compound	system	theory	remark	Ge–O-forming, Ge–Si-breaking TS1 electronic energy relative to separated reactants [kJ mol⁻¹]
aqueous Ge-Si scission with NH<sub>2</sub>O⁻ as the etching species (Ge(SiH<sub>3</sub>)<sub>3</sub>-SiH<sub>3</sub> cluster for SiGe)	1 M etchant, +3 explicit H2O, direct reaction, no adduct formed	ωB97M-V/SMD//B3LYP-D4	this method missed its lab check; no saddle was found, so a constrained structure stands in for it	88.1